Simulation summary

binary-encounter-Bethe (BEB) theory on Hartree-Fock orbitals with an ωB97M-V threshold run on gaseous BHEt2, name: diethylborane (remark: not checked against measurements) finished: total electron ionization cross section at 12 eV = 0.193 Å², total electron ionization cross section at 15 eV = 1.26 Å², total electron ionization cross section at 20 eV = 4.32 Å², total electron ionization cross section at 30 eV = 8.88 Å², total electron ionization cross section at 50 eV = 12.6 Å², total electron ionization cross section at 70 eV = 13.4 Å²
binary-encounter-Bethe (BEB) theory on Hartree-Fock orbitals with an ωB97M-V threshold run on gaseous WO2Cl2, name: dichlorodioxotungsten (remark: not checked against measurements; Hartree-Fock's electronic state may differ from DFT's) finished: total electron ionization cross section at 12 eV = 0.0355 Å², total electron ionization cross section at 15 eV = 0.724 Å², total electron ionization cross section at 20 eV = 3.14 Å², total electron ionization cross section at 30 eV = 6.99 Å², total electron ionization cross section at 50 eV = 10.5 Å², total electron ionization cross section at 70 eV = 11.5 Å²
binary-encounter-Bethe (BEB) theory on Hartree-Fock orbitals with an ωB97M-V threshold run on gaseous YFCl2, name: dichlorofluoroyttrium (remark: not checked against measurements; Hartree-Fock's electronic state may differ from DFT's) finished: total electron ionization cross section at 12 eV = 0.0422 Å², total electron ionization cross section at 15 eV = 1.31 Å², total electron ionization cross section at 20 eV = 3.90 Å², total electron ionization cross section at 30 eV = 7.25 Å², total electron ionization cross section at 50 eV = 10.0 Å², total electron ionization cross section at 70 eV = 10.7 Å²
binary-encounter-Bethe (BEB) theory on Hartree-Fock orbitals with an ωB97M-V threshold run on gaseous GeF(NH2)3, name: triaminofluorogermane (remark: not checked against measurements) finished: total electron ionization cross section at 12 eV = 0.519 Å², total electron ionization cross section at 15 eV = 1.45 Å², total electron ionization cross section at 20 eV = 3.47 Å², total electron ionization cross section at 30 eV = 7.01 Å², total electron ionization cross section at 50 eV = 10.3 Å², total electron ionization cross section at 70 eV = 11.2 Å²